Computed values

vdW-DF3-opt2 gives SnInSeCl (No. 31) a formation energy per atom of -0.73 eV/atom.
r²SCAN gives ZnMg2BN3 (No. 194) a formation energy per atom of -0.86 eV/atom.
r²SCAN predicts that cubic antiperovskite AuCa3N has a formation energy per atom of -0.84 eV/atom.
r²SCAN gives GaCa3As3 (No. 62) a formation energy per atom of -1.20 eV/atom.
r²SCAN predicts that HgGa2Te4 (Pc) has a formation energy per atom of -0.37 eV/atom.
r²SCAN gives Rb2SnF6 (P-3m1) a formation energy per atom of -3.00 eV/atom.
HSE predicts that ZnSiAs2 (P-42c) has a formation energy per atom of -0.25 eV/atom. As measured, ZnSiAs2 (I-42d) has a formation enthalpy of -92.9 kJ/mol.
rev-vdW-DF2 predicts that ThSe2 (No. 62) has a formation energy per atom of -1.79 eV/atom.
r²SCAN gives Al5AgLi2 (No. 123) a formation energy per atom of -0.07 eV/atom.
r2SCAN+rVV10 gives ZrNa4Te4 (No. 62) a formation energy per atom of -1.05 eV/atom.
r2SCAN+rVV10 predicts that Re2Sc5C7 (No. 65) has a formation energy per atom of -0.63 eV/atom.
r²SCAN gives CoThH8 (No. 225) a formation energy per atom of -0.05 eV/atom.
r2SCAN+U gives NiNaKO3 (No. 63) a formation energy per atom of -1.19 eV/atom.
r²SCAN predicts that LiNdTi2O6 (Pmc21) has a formation energy per atom of -3.33 eV/atom.
r2SCAN+D4 gives Te2SeO7 (No. 62) a formation energy per atom of -0.91 eV/atom.
r2SCAN+rVV10 predicts that SnZrSe2S2 (No. 164) has a formation energy per atom of -1.11 eV/atom.